DFT results

Q: What does DFT-r2SCAN give for CuMnHf<sub>4</sub> (No. 123)?
A: The hafnium 5d density of states at the Fermi energy per eV per hafnium atom is 0.57, the manganese 3d density of states at the Fermi energy per eV per manganese atom is 0.63 and the copper 3d density of states at the Fermi energy per eV per copper atom is 0.070.

Q: What does DFT-r2SCAN give for AlMnHf<sub>2</sub> (No. 123)?
A: The hafnium 5d density of states at the Fermi energy per eV per hafnium atom is 0.30, the manganese 3d density of states at the Fermi energy per eV per manganese atom is 0.14 and the aluminum 3p density of states at the Fermi energy per eV per aluminum atom is 0.042.

Task: estimate the DFT-r2SCAN result for GaZn<sub>2</sub>Rh<sub>4</sub>Hf (No. 123).
Answer: hafnium 5d density of states at the Fermi energy per eV per hafnium atom 0.18, rhodium 4d density of states at the Fermi energy per eV per rhodium atom 0.25, zinc 3d density of states at the Fermi energy per eV per zinc atom 0.006, gallium 4s density of states at the Fermi energy per eV per gallium atom 0.006 and gallium 4p density of states at the Fermi energy per eV per gallium atom 0.11

Q: What does DFT-r2SCAN give for Hf2Co2Ga (Immm)?
A: The hafnium 5d density of states at the Fermi energy per eV per hafnium atom is 0.73, the cobalt 3d density of states at the Fermi energy per eV per cobalt atom is 0.44, the gallium 4s density of states at the Fermi energy per eV per gallium atom is 0.013 and the gallium 4p density of states at the Fermi energy per eV per gallium atom is 0.28.

Task: estimate the DFT-r2SCAN result for GaPt<sub>4</sub>Ba<sub>2</sub>Sb<sub>3</sub> (No. 115).
Answer: barium 5d density of states at the Fermi energy per eV per barium atom 0.57, platinum 5d density of states at the Fermi energy per eV per platinum atom 0.38, gallium 4s density of states at the Fermi energy per eV per gallium atom 0.095, gallium 4p density of states at the Fermi energy per eV per gallium atom 0.68, antimony 5s density of states at the Fermi energy per eV per antimony atom 0.050 and antimony 5p density of states at the Fermi energy per eV per antimony atom 0.50

Q: What does DFT-r2SCAN give for SnIr<sub>2</sub>RuSc<sub>4</sub> (No. 166)?
A: The scandium 3d density of states at the Fermi energy per eV per scandium atom is 0.18, the ruthenium 4d density of states at the Fermi energy per eV per ruthenium atom is 0.32, the iridium 5d density of states at the Fermi energy per eV per iridium atom is 0.33, the tin 5s density of states at the Fermi energy per eV per tin atom is 0.059 and the tin 5p density of states at the Fermi energy per eV per tin atom is 0.13.

Q: What does r²SCAN+rVV10 give for Sn<sub>4</sub>BiTe<sub>7</sub> (No. 164)?
A: The bismuth 6s density of states at the Fermi energy per eV per bismuth atom is 0.026, the bismuth 6p density of states at the Fermi energy per eV per bismuth atom is 0.20, the tin 5s density of states at the Fermi energy per eV per tin atom is 0.22, the tin 5p density of states at the Fermi energy per eV per tin atom is 0.11, the tellurium 5s density of states at the Fermi energy per eV per tellurium atom is 0.012 and the tellurium 5p density of states at the Fermi energy per eV per tellurium atom is 0.39.

Q: What does DFT-r2SCAN give for RuMnNb<sub>2</sub> (No. 225)?
A: The niobium 4d density of states at the Fermi energy per eV per niobium atom is 0.68, the manganese 3d density of states at the Fermi energy per eV per manganese atom is 1.10 and the ruthenium 4d density of states at the Fermi energy per eV per ruthenium atom is 0.49.

Q: What does DFT-r2SCAN give for Ti2Co3Ge2 (R3m)?
A: The titanium 3d density of states at the Fermi energy per eV per titanium atom is 0.48, the cobalt 3d density of states at the Fermi energy per eV per cobalt atom is 0.65, the germanium 4s density of states at the Fermi energy per eV per germanium atom is 0.013 and the germanium 4p density of states at the Fermi energy per eV per germanium atom is 0.29.

Q: What does DFT-r2SCAN give for Tl<sub>3</sub>Pr (No. 221)?
A: The praseodymium 5d density of states at the Fermi energy per eV per praseodymium atom is 0.68, the thallium 6s density of states at the Fermi energy per eV per thallium atom is 0.067 and the thallium 6p density of states at the Fermi energy per eV per thallium atom is 0.32.

Q: What does DFT-r2SCAN give for La2ScSi2 (Immm)?
A: The lanthanum 5d density of states at the Fermi energy per eV per lanthanum atom is 0.68, the lanthanum 4f density of states at the Fermi energy per eV per lanthanum atom is 0.057, the scandium 3d density of states at the Fermi energy per eV per scandium atom is 0.65 and the silicon 3p density of states at the Fermi energy per eV per silicon atom is 0.11.

Task: estimate the DFT-r2SCAN result for Sn<sub>2</sub>Rh<sub>4</sub>Ni<sub>2</sub>B (No. 139).
Answer: nickel 3d density of states at the Fermi energy per eV per nickel atom 1.02, rhodium 4d density of states at the Fermi energy per eV per rhodium atom 0.65, tin 5s density of states at the Fermi energy per eV per tin atom 0.012, tin 5p density of states at the Fermi energy per eV per tin atom 0.049 and boron 2p density of states at the Fermi energy per eV per boron atom 0.016

Task: estimate the DFT-r2SCAN result for NpEuP<sub>2</sub> (No. 166).
Answer: europium 5d density of states at the Fermi energy per eV per europium atom 0.17, europium 4f density of states at the Fermi energy per eV per europium atom 3.68, neptunium 6d density of states at the Fermi energy per eV per neptunium atom 0.16, neptunium 5f density of states at the Fermi energy per eV per neptunium atom 0.61 and phosphorus 3p density of states at the Fermi energy per eV per phosphorus atom 0.11

Task: estimate the DFT-r2SCAN result for CuPtPdNi (No. 99).
Answer: nickel 3d density of states at the Fermi energy per eV per nickel atom 1.25, palladium 4d density of states at the Fermi energy per eV per palladium atom 0.54, platinum 5d density of states at the Fermi energy per eV per platinum atom 0.61 and copper 3d density of states at the Fermi energy per eV per copper atom 0.22

Task: estimate the DFT-r2SCAN result for Ga<sub>2</sub>CuPt<sub>4</sub>Mn (No. 123).
Answer: manganese 3d density of states at the Fermi energy per eV per manganese atom 0.27, platinum 5d density of states at the Fermi energy per eV per platinum atom 0.24, copper 3d density of states at the Fermi energy per eV per copper atom 0.14, gallium 4s density of states at the Fermi energy per eV per gallium atom 0.066 and gallium 4p density of states at the Fermi energy per eV per gallium atom 0.26

Task: estimate the DFT-r2SCAN result for In<sub>2</sub>IrNiMg<sub>4</sub> (No. 187).
Answer: nickel 3d density of states at the Fermi energy per eV per nickel atom 0.60, iridium 5d density of states at the Fermi energy per eV per iridium atom 0.54, indium 5s density of states at the Fermi energy per eV per indium atom 0.066 and indium 5p density of states at the Fermi energy per eV per indium atom 0.78